Simulation summary

When P63mc CdS(0001)B on R-3c Ga2O3(0001), fit 2 is calculated with r2SCAN+rVV10 with HSE06 band edges, the valence band step from Ga2O3 to CdS is 0.583 eV and the conduction band step from Ga2O3 to CdS is -1.86 eV.
When tetragonal InGaSb2(112) [zincblende (110)]/zircon-type ZrSiO4(110) is calculated with r2SCAN+rVV10 with HSE06 band edges, the valence band step from ZrSiO4 to InGaSb2 is 4.80 eV and the conduction band step from ZrSiO4 to InGaSb2 is -1.58 eV.
We ran r2SCAN+rVV10 with HSE06 band edges on Ruddlesden-Popper Ba2ZrS4(001)/cubic GaAs(100) and found that its valence band step from GaAs to Ba2ZrS4 is -1.93 eV and its conduction band step from GaAs to Ba2ZrS4 is -1.87 eV.
We ran r2SCAN+rVV10 with HSE06 band edges on F-43m ZrCoBi(110) on F-43m SiC(110) and found that its valence band step from SiC to ZrCoBi is 0.821 eV and its conduction band step from SiC to ZrCoBi is -0.108 eV.
When SiO2(101) [P4_12_12]/rhombohedral YOF(0001) is calculated with r2SCAN+rVV10 with HSE06 band edges, the valence band step from YOF to SiO2 is -1.78 eV and the conduction band step from YOF to SiO2 is -0.880 eV.
We ran r2SCAN+rVV10 with HSE06 band edges on cubic Si(100)/monoclinic SrAl4O7(110) and found that its valence band step from SrAl4O7 to Si is 3.90 eV and its conduction band step from SrAl4O7 to Si is -0.573 eV.
We ran r2SCAN+rVV10 with HSE06 band edges on tetragonal AuI(001)/hexagonal SrIn2P2(0001), lattice match 2 and found that its valence band step from SrIn2P2 to AuI is -0.456 eV and its conduction band step from SrIn2P2 to AuI is 0.644 eV.
When P2/c ZnWO4(010) on P42/mnm CoF2(100) is calculated with r2SCAN+rVV10 with HSE06 band edges, the valence band step from CoF2 to ZnWO4 is -0.490 eV and the conduction band step from CoF2 to ZnWO4 is -1.11 eV.
When tetragonal CuInSe2(101)/tetragonal InGaSb2(100) [zincblende (110)] is calculated with r2SCAN+rVV10 with HSE06 band edges, the valence band step from InGaSb2 to CuInSe2 is -0.637 eV and the conduction band step from InGaSb2 to CuInSe2 is -0.00761 eV.
When cubic Rb2PtCl6(110)/rhombohedral Ba3As2O8(01-12), lattice match 2 is calculated with r2SCAN+rVV10 with HSE06 band edges, the valence band step from Ba3As2O8 to Rb2PtCl6 is -0.588 eV and the conduction band step from Ba3As2O8 to Rb2PtCl6 is -3.84 eV.
When hexagonal InGaO3(11-20)/hexagonal InN(11-20) is calculated with r2SCAN+rVV10 with HSE06 band edges, the valence band step from InN to InGaO3 is -1.38 eV and the conduction band step from InN to InGaO3 is 1.23 eV.
We ran r2SCAN+rVV10 with HSE06 band edges on orthorhombic MgGeN2(010)/hexagonal ZnO(11-20) and found that its valence band step from ZnO to MgGeN2 is 0.206 eV and its conduction band step from ZnO to MgGeN2 is 1.85 eV.